{"compound": "reaction N2H4* → 2 NH2* on Ru(0001) precovered with 1.3 cod per nm²", "system": "1.59 nm² cell, cod: 1,5-cyclooctadiene", "method": "harmonic transition-state theory on r2SCAN+rVV10//rev-vdW-DF2", "remark": "the same calculation in rev-vdW-DF2 missed its lab check on clean surfaces' barriers", "log₁₀ of the forward rate constant kf (s⁻¹) at 200 °C": 10.3, "log₁₀ of the forward rate constant kf (s⁻¹) at 300 °C": 10.8, "log₁₀ of the forward rate constant kf (s⁻¹) at 400 °C": 11.2, "log10(k_rev/s⁻¹) at 300 °C, per site at unit coverages": -6.7}
{"compound": "reaction Mo(CH2CHCH2)Cp(CO)2* + H* → Mo(CH2CHCH2)(CO)2* + CpH* on Mo(321)", "method": "harmonic transition-state theory on r2SCAN+rVV10//rev-vdW-DF2", "remark": "the same calculation in rev-vdW-DF2 missed its lab check on barriers; an adsorbate's ring lies on the surface, and has nearly left its metal; the barrier may be far too high, as the path may not begin at the reactant's lowest pose; only an estimate, as no saddle converged", "log10(kf/s⁻¹) at 200 °C, per site at unit coverages": -1.0, "log10(kf/s⁻¹) at 300 °C, per site at unit coverages": 1.5, "log10(kf/s⁻¹) at 400 °C, per site at unit coverages": 3.3}